Computed values

| compound | space group | functional | result |
|---|---|---|---|
| monoclinic Pt6Cu5In | #10 | r²SCAN | In-site Vzz -5.49 ×10²¹ V/m²; asymmetry parameter of the electric field gradient at In 0.12; In quadrupolar coupling magnitude 102 MHz; In NQR frequency ν_NQR (highest line) 17.1 MHz |
| monoclinic CaIrF6 | #12 | r²SCAN | hole effective mass at 8° from the a* axis 12 m₀; hole effective mass along b 26 m₀; hole eff. mass (8° from c) 30 m₀ |
| orthorhombic Mg2Ir3Al9 | #63 | r²SCAN | nearest-neighbour bond length d(Ir–Al) 2.50 Å; nearest-neighbour bond length d(Mg–Al) 2.98 Å |
| tetragonal Zr2NiRu | #123 | r²SCAN | CIELAB lightness 75; a* -1; yellowness (b*) 6; chroma (C*ab) 6 |
| monoclinic PbTcO4I | #12 | r2SCAN+rVV10 | ΔHf -1.32 eV atom⁻¹ |
| Ba2AmMoO6 | C2/m | HSE | largest sphere-integrated Am moment magnitude 5.24 μ_B; largest sphere-integrated Mo moment magnitude 0.54 μ_B |
| Nb4InAlC2 | P-6m2 | r²SCAN | reflectance at a wavelength of 450 nm 48 %; reflectance at a wavelength of 550 nm 46 %; reflectance at a wavelength of 633 nm 43 %; reflectance at a wavelength of 650 nm 44 % |
| tetragonal Y2Ir3PdGa4 | #115 | r²SCAN | mean Y Bader volume 15.4 Å^3; mean Ir Bader volume 24.9 Å^3; mean Pd Bader volume 19.0 Å^3; mean Ga Bader volume 13.7 Å^3 |
| monoclinic La2Cu2Al | #15 | r²SCAN | ⟨q_Bader⟩(La) 1.20 e; ⟨q_Bader⟩(Cu) -1.04 e; ⟨q_Bader⟩(Al) -0.31 e |
| tetragonal Ba2MgZn4In3 | #115 | r²SCAN | spectral position of the reflectivity minimum 480 nm; minimum reflectance of the dip 53 % |
| Sr6Ag5Zn | Cmmm | r²SCAN | cell volume per atom 29.5 Å³ per atom |
| cubic Y4RhGa12 | #229 | r²SCAN | ratio of absorption cross-section to particle volume for a small sphere suspended in water at wavelengths of 400 to 700 nm 12 μm²/μm³; ratio of absorption cross-section to particle volume for a small sphere suspended in water at wavelengths of 700 to 1350 nm 4.0 μm²/μm³ |
| orthorhombic FrCeCl5 | #71 | r2SCAN+U | electron effective mass m* 49.00 m₀ |
| Ba2Ag3In5 | P-4m2 | r²SCAN | Ba-site Vzz -3.61 ×10²¹ V/m²; asymmetry parameter of the electric field gradient at Ba 0.29; Ba quadrupolar coupling magnitude 20.6 MHz; Ba NQR frequency ν_NQR (highest line) 10.4 MHz |
| La3Ni2Ag4 | C2/m | r²SCAN | ratio of absorption cross-section to particle volume for a small sphere suspended in water at wavelengths of 400 to 700 nm 21 μm²/μm³; ratio of absorption cross-section to particle volume for a small sphere suspended in water at wavelengths of 700 to 1350 nm 5.7 μm²/μm³ |
| columbite NiNb2O6 | - | r2SCAN+U | mean Ni Bader volume 8.7 Å^3; mean Nb Bader volume 9.2 Å^3; mean O Bader volume 12.3 Å^3 |